Calculated properties

HSE06 predicts that an O vacancy near the interface of SiO2 on the polar faces of 4H-SiC (2.5 Å into the amorphous SiO2 from interface 2, the C face, (000-1), of 4H-SiC against SiO2, at a site bonded to 2 Si) (remark: one site in one model; one charge is only metastable; this method missed its lab check) has a defect level (+1/0) above E_V of 4H-SiC of -0.07 eV, a thermodynamic charge-transition level ε(+1/0) below the conduction-band minimum of 4H-SiC of 3.21 eV, a +1/0 CTL referenced to the VBM of amorphous SiO2 of 2.18 eV, a CTL (+1/0) depth below the a-SiO2 CBM of 5.29 eV, a defect level (0/-1) above E_V of 4H-SiC of 3.68 eV and a thermodynamic charge-transition level ε(0/-1) below the conduction-band minimum of 4H-SiC of -0.55 eV.